ordered Mg0.125Cd0.875O (space group P3m1, trigonal) | HSE06 | theoretical band gap: 1.46 eV
SrLaNi4 (space group F-43m, cubic) | r²SCAN | ΔE_f: -0.08 eV/atom
AgCo(SO4)2 (space group P-1, triclinic) | r2SCAN+U | theoretical lowest direct bandgap: 0.85 eV
CeCo2As2 (space group I4/mmm, tetragonal) | r²SCAN | avg. Bader charge (Ce): 1.51 e | avg. Bader charge (Co): -0.01 e | avg. Bader charge (As): -0.75 e
Ni2Fe3P6TeO24 (space group R3, rhombohedral) | r2SCAN+U | Ni-site μ_spin magnitude (incl. SOC): 1.76 Bohr magnetons | Fe-site μ_spin magnitude (incl. SOC): 4.02 Bohr magnetons
Y2Mn2Ni15 (space group R-3m, rhombohedral) | r²SCAN | g(E_F): 0.83 per eV per atom
C26H20N2S6 (space group P-1, triclinic) | r2SCAN+rVV10 | conduction-band effective mass: 8.30 m0
Ca5Sn2P6 (space group Pbam) | r²SCAN | mean atomic volume: 23.9 A^3/atom
GeVMoO6 (space group Pc, monoclinic) | r2SCAN+U | ΔE_f: -2.13 eV/atom
Cs3Hg2F9 (space group P-3m1) | r²SCAN | distance to the convex hull: 34 meV per atom | cohesive energy E_c: 2.83 eV/atom | density: 5.67 g/cm^3 | E_form (SOC): -2.061 eV/atom
Yb (space group Im-3m) | r²SCAN | unscreened free-electron (Drude) plasma energy: 2.93 eV | lowest bulk plasmon energy: 8.29 eV | localized surface plasmon resonance quality factor −ε_1/ε_2 at 633 nm: 0.35 | opaque-surface solar absorptance α_sol: 37 % | luminous transmittance T_lum for a 10 nm thin film: 27 % | mean ε2 over 800–2500 nm (interband only, no Drude term): 37
Y3Ge3Si2 (space group P-62m, hexagonal) | r²SCAN | avg. Bader charge (Y): 1.61 e | avg. Bader charge (Ge): -0.97 e | avg. Bader charge (Si): -0.96 e
TmZnAl (space group P63/mmc, hexagonal) | r²SCAN | colour parameter L*: 73 | color coordinate a*: 9 | b* (CIELAB color): 9 | C*: 13
LaAuZn (space group P-6m2, hexagonal) | r²SCAN | avg. Bader charge (La): 1.53 e | avg. Bader charge (Au): -1.31 e | avg. Bader charge (Zn): -0.22 e
SrPd2PtAs (space group P4/nmm, tetragonal) | r²SCAN | orbital-resolved DOS at E_F for Sr 4d (eV⁻¹ per Sr atom): 0.14 | orbital-resolved DOS at E_F for Pd 4d (eV⁻¹ per Pd atom): 0.40 | orbital-resolved DOS at E_F for Pt 5d (eV⁻¹ per Pt atom): 0.49 | orbital-resolved DOS at E_F for As 4s (eV⁻¹ per As atom): 0.015 | orbital-resolved DOS at E_F for As 4p (eV⁻¹ per As atom): 0.63
P4ON6 (space group Pc, monoclinic) | r²SCAN | m_e* (3° from [10−1]): 0.64 m0 | electron effective mass m_e* along the b direction: 1.2 m0 | m_e* (23° from [101]): 1.4 m0
Sr2SnS4 (space group Ama2) | r2SCAN+rVV10 | bulk modulus K: 38 GPa
YSn2Ge (space group P4/mmm, tetragonal) | r²SCAN | reflectivity (450 nm): 69 % | reflectivity (550 nm): 71 % | reflectivity (633 nm): 72 % | reflectivity (650 nm): 73 %
CsFeBP3O11 (space group Pnma, orthorhombic) | r2SCAN+U | b-axis hole mass m_h,b: 2.7 m0 | m_h* along a: 7.9 m0 | effective hole mass along the crystallographic c axis: 9.7 m0
Sr4Ca2Bi5 (space group Ibam, orthorhombic) | r2SCAN+rVV10 | avg. Bader charge (Sr): 1.35 e | avg. Bader charge (Ca): 1.34 e | avg. Bader charge (Bi): -1.62 e
YHf2Ga9 (space group P4/mmm) | r²SCAN | real part of the dielectric function at 633 nm: -5.4 | absorptive part ε_2 of the complex permittivity for 633 nm light: 23
Ba2CaFeV2F14 (space group C2/c, monoclinic) | r2SCAN+U | absolute value of eQV_zz/h at the vanadium nucleus: 9.69 MHz | highest nuclear quadrupole resonance frequency of vanadium: 2.01 MHz
BaBe2H6 (space group C2/c, monoclinic) | r²SCAN | ΔE_f: -0.34 eV/atom
LiZnAsS4 (space group I-4) | r²SCAN | bandgap (r2SCAN, SOC not included): 2.31 eV
PbGa2Sb2O7 (space group R32) | r²SCAN | conduction-band effective mass: 0.96 m0
YbNi2Si2 (space group I4/mmm, tetragonal) | r²SCAN | ε_2^inter(0.5 eV): 89 | ε_2^inter(0.75 eV): 50 | ε_2^inter(1 eV): 32 | ε_2^inter(1.25 eV): 22 | ε_2^inter(1.5 eV): 15 | ε_2^inter(2 eV): 8.4
Cs4LaI7 (space group C2/m, monoclinic) | r2SCAN+rVV10 | ⟨V_Bader⟩(Cs): 41.5 Å³ | ⟨V_Bader⟩(La): 22.6 Å³ | ⟨V_Bader⟩(I): 56.4 Å³
Y6SnS4 (space group Cmcm) | r²SCAN | ε_2^inter(0.5 eV): 68 | ε_2^inter(0.75 eV): 41 | ε_2^inter(1 eV): 30 | ε_2^inter(1.25 eV): 22 | ε_2^inter(1.5 eV): 17 | ε_2^inter(2 eV): 6.8
LiLa3SnS7 (space group P63, hexagonal) | r²SCAN | Li-site V_zz: 0.00 ×10²¹ V/m² | La-site V_zz: -9.19 ×10²¹ V/m² | EFG asymmetry (La): 0.94 | absolute value of eQV_zz/h at the lanthanum nucleus: 45.8 MHz | highest nuclear quadrupole resonance frequency of lanthanum: 8.88 MHz | Sn-site V_zz: -3.45 ×10²¹ V/m²
NaCoCl4 (space group P-1, triclinic) | r2SCAN+U | distance to the convex hull: 100 meV per atom | density: 2.58 g/cm^3
Ca2LaPaN4 (space group P2/m, monoclinic) | r²SCAN | distance to the convex hull: 53 meV per atom | cohesive energy E_c: 5.79 eV/atom | density: 6.45 g/cm^3 | E_form (SOC): -1.599 eV/atom
Sr2P3 (space group P21/c, monoclinic) | r2SCAN+rVV10 | ⟨V_Bader⟩(Sr): 19.2 Å³ | ⟨V_Bader⟩(P): 28.1 Å³